Computed values

At the Stillinger-Weber (force field) level, monoclinic ZnHgSeS (space group Cc) shows an arithmetic mean of the Voigt and Reuss shear moduli of 27.22 GPa, an E_Hill of 72.31 GPa, a largest normal-mode wavenumber at the simulation cell's Brillouin-zone center of 431.6 cm⁻¹, a mixing energy relative to HgZnS₂ and HgZnSe₂ in the I-42d structure of 5.026 meV per atom, a VRH Poisson's ratio of 0.328 and a longitudinal wave speed cL in a polycrystal of 4.032 km s⁻¹.

At the SevenNet-0 (machine-learned potential) level, orthorhombic NbTa₂N₃ (space group Amm2) shows an arithmetic mean of the Voigt and Reuss shear moduli of 152.1 GPa, an E_Hill of 395.8 GPa, a VRH Poisson's ratio of 0.301, a longitudinal wave speed cL in a polycrystal of 6.539 km s⁻¹, a polycrystalline shear wave velocity of 3.490 km s⁻¹ and a Debye characteristic temperature from elastic data of 521.8 K.

According to SevenNet-0 (machine-learned potential), cubic Rb₃SeO₄F (space group P-43m) has an arithmetic mean of the Voigt and Reuss shear moduli of 11.07 GPa, an E_Hill of 28.84 GPa, a C11 of 35.52 GPa, a C12 of 18.86 GPa, a C44 of 13.39 GPa and a VRH Poisson's ratio of 0.303.

According to PET-OMat-S+D3(BJ) (machine-learned potential), orthorhombic SnZnMgO₄ (space group Imma) has an arithmetic mean of the Voigt and Reuss shear moduli of 69.40 GPa, an E_Hill of 179.0 GPa, a VRH Poisson's ratio of 0.289, a longitudinal wave speed cL in a polycrystal of 6.509 km s⁻¹, a polycrystalline shear wave velocity of 3.543 km s⁻¹ and a Debye characteristic temperature from elastic data of 518.5 K.

According to PET-OMAD-S (machine-learned potential), Ba2Ge3Si (space group P-6m2) has an arithmetic mean of the Voigt and Reuss shear moduli of 14.18 GPa, an E_Hill of 38.21 GPa, a C11 of 60.42 GPa, a C12 of 52.73 GPa, a C13 of 20.84 GPa and a C33 of 69.96 GPa.

According to PET-OMAD-S (machine-learned potential), hexagonal CdLiP (space group P6₃mc) has an arithmetic mean of the Voigt and Reuss shear moduli of 29.64 GPa, an E_Hill of 75.69 GPa, a C11 of 108.9 GPa, a C12 of 48.10 GPa, a C13 of 27.39 GPa and a C33 of 91.48 GPa.

According to Stillinger-Weber (force field), Hg5STe4 (space group Imm2) has an arithmetic mean of the Voigt and Reuss shear moduli of 14.94 GPa, an E_Hill of 40.49 GPa, a VRH Poisson's ratio of 0.355, a longitudinal wave speed cL in a polycrystal of 2.866 km s⁻¹, a polycrystalline shear wave velocity of 1.359 km s⁻¹ and a Debye characteristic temperature from elastic data of 143.8 K.

According to PBEsol, monoclinic HgBa₂O₂Cl₂ (space group C2/m) has an arithmetic mean of the Voigt and Reuss shear moduli of 14.27 GPa, an E_Hill of 38.30 GPa, a VRH Poisson's ratio of 0.342, a longitudinal wave speed cL in a polycrystal of 3.223 km s⁻¹ and a polycrystalline shear wave velocity of 1.581 km s⁻¹.

At the PET-OMAD-S+D3(BJ) (machine-learned potential) level, orthorhombic GaIn₄Sb₅ (space group Imm2) shows an arithmetic mean of the Voigt and Reuss shear moduli of 21.14 GPa, an E_Hill of 55.26 GPa, a VRH Poisson's ratio of 0.307, a calculated Vickers hardness (empirical relation) of 3.192 GPa, a longitudinal wave speed cL in a polycrystal of 3.591 km s⁻¹ and a polycrystalline shear wave velocity of 1.895 km s⁻¹.

According to PET-OMat-S (machine-learned potential), SrCo2In2 (space group I4/mmm) has an arithmetic mean of the Voigt and Reuss shear moduli of 30.14 GPa, an E_Hill of 77.47 GPa, a C11 of 102.6 GPa, a C12 of 33.41 GPa, a C13 of 37.97 GPa and a C33 of 118.9 GPa.

At the PET-MAD-S 1.6 (machine-learned potential) level, Ta4Si3Ge (space group C2/m) shows an arithmetic mean of the Voigt and Reuss shear moduli of 68.08 GPa, an E_Hill of 178.2 GPa, a VRH Poisson's ratio of 0.309, a longitudinal wave speed cL in a polycrystal of 4.663 km s⁻¹, a polycrystalline shear wave velocity of 2.453 km s⁻¹ and a Debye characteristic temperature from elastic data of 323.0 K.

According to PBEsol, Zr2N2O (space group I4/mmm) has an arithmetic mean of the Voigt and Reuss shear moduli of 38.80 GPa, an E_Hill of 107.5 GPa, a C11 of 189.7 GPa, a C12 of 131.8 GPa and a C13 of 127.6 GPa.

According to N12, orthorhombic Al₃As₂Bi (space group Imm2) has an arithmetic mean of the Voigt and Reuss shear moduli of 35.27 GPa, an E_Hill of 88.88 GPa, a VRH Poisson's ratio of 0.260, a longitudinal wave speed cL in a polycrystal of 4.733 km s⁻¹ and a polycrystalline shear wave velocity of 2.695 km s⁻¹.

At the PBEsol level, orthorhombic Ga₃AlP₂AsSb (space group Pmm2) shows an arithmetic mean of the Voigt and Reuss shear moduli of 42.29 GPa, an E_Hill of 106.0 GPa, a largest normal-mode wavenumber at the simulation cell's Brillouin-zone center of 397.8 cm⁻¹, a mixing energy relative to Ga₄P₂AsSb and Al₄P₂AsSb in the Pmm2 structure of -6.354 meV per atom, a VRH Poisson's ratio of 0.253 and a calculated Vickers hardness (empirical relation) of 6.385 GPa.

According to PET-OMat-S (machine-learned potential), NiCu2Ag2 (space group Cm) has an arithmetic mean of the Voigt and Reuss shear moduli of 29.16 GPa, an E_Hill of 81.17 GPa, a largest normal-mode wavenumber at the simulation cell's Brillouin-zone center of 205.0 cm⁻¹, a mixing energy relative to NiCu₄ and NiAg₄ in the I4/m structure of 72.06 meV per atom, a VRH Poisson's ratio of 0.392 and a longitudinal wave speed cL in a polycrystal of 4.137 km s⁻¹.

According to PBEsol, tetragonal In₈NP₇ (space group P-4m2) has an arithmetic mean of the Voigt and Reuss shear moduli of 32.63 GPa, an E_Hill of 84.96 GPa, a C11 of 122.6 GPa, a C12 of 35.25 GPa, a C13 of 57.26 GPa and a C33 of 98.08 GPa.

According to MACE-MPA-0 (machine-learned potential), orthorhombic TaSr₃N₃ (space group Cmcm) has an arithmetic mean of the Voigt and Reuss shear moduli of 33.32 GPa, an E_Hill of 85.74 GPa, a VRH Poisson's ratio of 0.287, a longitudinal wave speed cL in a polycrystal of 4.374 km s⁻¹, a polycrystalline shear wave velocity of 2.392 km s⁻¹ and a Debye characteristic temperature from elastic data of 293.6 K.

At the MACE-MPA-0 (machine-learned potential) level, tetragonal Al₂Pt₂La (space group I4/mmm) shows an arithmetic mean of the Voigt and Reuss shear moduli of 25.01 GPa, an E_Hill of 69.35 GPa, a C11 of 127.5 GPa, a C12 of 77.17 GPa, a C13 of 95.35 GPa and a C33 of 129.0 GPa.

According to HSE06, cubic AlCuZnHf (space group F-43m) has an arithmetic mean of the Voigt and Reuss shear moduli of 41.79 GPa, an E_Hill of 112.4 GPa, a C11 of 157.8 GPa, a C12 of 102.0 GPa, a C44 of 54.77 GPa and a VRH Poisson's ratio of 0.345.

According to MACE-MPA-0 (machine-learned potential), orthorhombic SnTa₅ (space group Cmmm) has an arithmetic mean of the Voigt and Reuss shear moduli of 54.93 GPa, an E_Hill of 151.6 GPa, a VRH Poisson's ratio of 0.380, a longitudinal wave speed cL in a polycrystal of 4.329 km s⁻¹, a polycrystalline shear wave velocity of 1.906 km s⁻¹ and a Debye characteristic temperature from elastic data of 241.2 K.

At the PET-OMat-S (machine-learned potential) level, tetragonal CuIr₂Ru (space group P4/mmm) shows an arithmetic mean of the Voigt and Reuss shear moduli of 140.6 GPa, an E_Hill of 356.4 GPa, a C11 of 514.1 GPa, a C12 of 119.0 GPa, a C13 of 186.5 GPa and a C33 of 320.6 GPa.

At the rigid-ion Morse (force field) level, SrAl2Ge2O8 (space group P-3) shows an arithmetic mean of the Voigt and Reuss shear moduli of 37.02 GPa, an E_Hill of 96.16 GPa, a C11 of 148.5 GPa, a C12 of 70.10 GPa, a C13 of 41.27 GPa and a C33 of 123.6 GPa.

At the Stillinger-Weber (force field) level, orthorhombic Zn₅Se₄Te (space group Imm2) shows an arithmetic mean of the Voigt and Reuss shear moduli of 31.52 GPa, an E_Hill of 82.50 GPa, a VRH Poisson's ratio of 0.309, a longitudinal wave speed cL in a polycrystal of 4.621 km s⁻¹, a polycrystalline shear wave velocity of 2.430 km s⁻¹ and a Debye characteristic temperature from elastic data of 280.6 K.

At the PBEsol level, KRbTiF4Cl2 (space group Cm) shows an arithmetic mean of the Voigt and Reuss shear moduli of 8.35 GPa, an E_Hill of 21.49 GPa, a largest normal-mode wavenumber at the simulation cell's Brillouin-zone center of 589.1 cm⁻¹, a mixing energy relative to Rb₂TiF₄Cl₂ and K₂TiF₄Cl₂ in the C2/m structure of 2.269 meV per atom, a VRH Poisson's ratio of 0.287 and a longitudinal wave speed cL in a polycrystal of 3.099 km s⁻¹.

At the SevenNet-l3i5 (machine-learned potential) level, tetragonal Zn₂Ca₂OSe₂F₂ (space group I4/mmm) shows an arithmetic mean of the Voigt and Reuss shear moduli of 24.19 GPa, an E_Hill of 64.80 GPa, a C11 of 122.0 GPa, a C12 of 77.43 GPa, a C13 of 41.70 GPa and a C33 of 75.77 GPa.

At the PBEsol level, tetragonal Na₂GeN₂ (space group I4/mmm) shows an arithmetic mean of the Voigt and Reuss shear moduli of 14.13 GPa, an E_Hill of 37.92 GPa and a VRH Poisson's ratio of 0.341.

At the PBEsol level, FrPtH (space group Cmcm) shows an arithmetic mean of the Voigt and Reuss shear moduli of 8.44 GPa, an E_Hill of 22.86 GPa, a VRH Poisson's ratio of 0.355, a longitudinal wave speed cL in a polycrystal of 2.046 km s⁻¹ and a polycrystalline shear wave velocity of 0.971 km s⁻¹.

At the MACE-MPA-0 (machine-learned potential) level, tetragonal Zn₂Au₄YLa₅ (space group I4mm) shows an arithmetic mean of the Voigt and Reuss shear moduli of 19.71 GPa, an E_Hill of 53.09 GPa, a largest normal-mode wavenumber at the simulation cell's Brillouin-zone center of 118.9 cm⁻¹, a mixing energy relative to Y₃Au₂Zn and La₃Au₂Zn in the P4/mmm structure of 7.180 meV per atom, a VRH Poisson's ratio of 0.346 and a longitudinal wave speed cL in a polycrystal of 3.063 km s⁻¹.

At the PBEsol level, tetragonal AlZnBO₄ (space group I-4) shows an arithmetic mean of the Voigt and Reuss shear moduli of 65.75 GPa, an E_Hill of 172.6 GPa, a C11 of 239.0 GPa, a C12 of 111.3 GPa and a C13 of 125.1 GPa.

At the PET-MAD-S 1.6 (machine-learned potential) level, cubic ZnCaRb₂F₆ (space group Fm-3m) shows an arithmetic mean of the Voigt and Reuss shear moduli of 31.79 GPa, an E_Hill of 82.12 GPa, a C11 of 119.2 GPa, a C12 of 38.84 GPa, a C44 of 27.17 GPa and a VRH Poisson's ratio of 0.291.

According to PET-OMat-S+D3(BJ) (machine-learned potential), triclinic As₂TeSeCl₂ (space group P-1) has an arithmetic mean of the Voigt and Reuss shear moduli of 10.41 GPa, an E_Hill of 27.17 GPa, a largest normal-mode wavenumber at the simulation cell's Brillouin-zone center of 256.6 cm⁻¹ and a VRH Poisson's ratio of 0.305.

According to SevenNet-l3i5 (machine-learned potential), Au2Ag3 (space group Immm) has an arithmetic mean of the Voigt and Reuss shear moduli of 20.25 GPa, an E_Hill of 57.20 GPa, a VRH Poisson's ratio of 0.413, a longitudinal wave speed cL in a polycrystal of 3.214 km s⁻¹, a polycrystalline shear wave velocity of 1.240 km s⁻¹ and a Debye characteristic temperature from elastic data of 159.4 K.